Calculated properties

Compound	Space group	Case	Method	Result
HfTiN2	P4/nmm	(100) surface, 4.7 Å film	GGA-PBE	average nearest-neighbor distance ⟨dNN⟩ 2.082 Å; slab thickness d between the centres of the outermost atoms 3.071 Å; shortest interatomic distance 1.980 Å
Sc2BC2	-	(110) surface slab, ≈9 Å thick, Sc → Be substitution at the outermost Sc sites	GGA-PBE	average nearest-neighbor distance ⟨dNN⟩ 1.687 Å; separation of the outermost nuclei along the surface normal 6.948 Å; dNN between a substituted site and the rest of the film 1.748 Å
Na2CdCl4	Pbam, No. 55	(010) facet, 17.7 Å slab	GGA-PBEsol	average nearest-neighbor distance ⟨dNN⟩ 2.635 Å; slab thickness d between the centres of the outermost atoms 16.85 Å; shortest interatomic distance 2.518 Å
InGaSe2	R3m, No. 160	two-dimensional crystal, 2-layer slab	PBE+D3(BJ)	average nearest-neighbor distance ⟨dNN⟩ 2.573 Å; separation of the outermost nuclei along the surface normal 13.30 Å; mean interlayer distance 8.175 Å
ScGaN2	Pmn2_1, No. 31	(100) facet, 8.3 Å slab	GGA-PBEsol	average nearest-neighbor distance ⟨dNN⟩ 1.939 Å; slab thickness d between the centres of the outermost atoms 6.922 Å; shortest interatomic distance 1.857 Å
zincblende ZnTe	-	(110) facet, 4.4 Å slab	r2SCAN meta-GGA	average nearest-neighbor distance ⟨dNN⟩ 2.567 Å; slab thickness d between the centres of the outermost atoms 2.595 Å; shortest interatomic distance 2.567 Å
AlIn3Se4	P1, No. 1	two-dimensional crystal, 1-layer slab	r2SCAN+D3(BJ)	average nearest-neighbor distance ⟨dNN⟩ 2.534 Å; separation of the outermost nuclei along the surface normal 3.393 Å; cell length a 5.745 Å; lattice parameter b 7.914 Å
CuAl5	Cmmm, No. 65	(100) facet, 7.9 Å slab	GGA-PBEsol	average nearest-neighbor distance ⟨dNN⟩ 2.670 Å; slab thickness d between the centres of the outermost atoms 6.171 Å; shortest interatomic distance 2.513 Å